{"compound": "cubic Yb4Ag3PtSb4", "space_group": "P-43m, #215", "method": "LAK", "remark": "doubtful: it includes the strain energy of another functional's geometry", "heat of formation [eV atom⁻¹]": -0.81}
{"compound": "tetragonal Sc2HfAg", "space_group": "P4/mmm, #123", "method": "HSE06", "remark": "doubtful: it includes the strain energy of another functional's geometry", "heat of formation [eV atom⁻¹]": -0.10}
{"compound": "trigonal NaPbIrH6", "space_group": "P3m1, #156", "method": "RPA@r2SCAN", "heat of formation [eV atom⁻¹]": -0.07}
{"compound": "orthorhombic WCuAl", "space_group": "Imma, #74", "method": "HSE06", "remark": "doubtful: it includes the strain energy of another functional's geometry", "heat of formation [eV atom⁻¹]": -0.06}
{"compound": "SrCuSi", "space_group": "P4/nmm", "method": "MACE-MPA-0 (machine-learned potential)", "heat of formation [eV atom⁻¹]": -0.31}
{"compound": "tetragonal AlCo2Ni", "space_group": "P4/mmm, #123", "method": "r2SCAN-L", "heat of formation [eV atom⁻¹]": -0.27}
{"compound": "tetragonal RbMgAgTe2", "space_group": "I-4m2, #119", "method": "LDA", "heat of formation [eV atom⁻¹]": -0.77}
{"compound": "monoclinic BiSbTe3", "space_group": "P21/m, #11", "method": "PBEsol", "heat of formation [eV atom⁻¹]": -0.13}
{"compound": "tetragonal Li2SrGeS4", "space_group": "I-42m, #121", "method": "LDA", "heat of formation [eV atom⁻¹]": -1.38}
{"compound": "rhombohedral Sn3PO4F3", "space_group": "R3, #146", "method": "PBEsol", "heat of formation [eV atom⁻¹]": -2.05}
{"compound": "monoclinic AgHg2InSe3S", "space_group": "Cm, #8", "method": "PBEsol", "heat of formation [eV atom⁻¹]": -0.27}
{"compound": "monoclinic Tl2HSeBr", "space_group": "P21/m, #11", "method": "AM05", "remark": "doubtful: it includes the strain energy of another functional's geometry", "heat of formation [eV atom⁻¹]": -0.42}
{"compound": "Ti6Ga2As", "space_group": "P-62m", "method": "LDA", "remark": "doubtful: it includes the strain energy of another functional's geometry", "heat of formation [eV atom⁻¹]": -0.59}
{"compound": "AgMg5", "space_group": "P-62m", "method": "MS2", "remark": "doubtful: it includes the strain energy of another functional's geometry", "heat of formation [eV atom⁻¹]": -0.07}
{"compound": "LaRu2GeAs", "space_group": "I4mm", "method": "PET-OMat-S (machine-learned potential)", "heat of formation [eV atom⁻¹]": -0.73}
{"compound": "orthorhombic ordered Cd0.5Zn0.5S0.25Te0.75", "space_group": "Pmm2, #25", "method": "PBEsol", "heat of formation [eV atom⁻¹]": -0.43}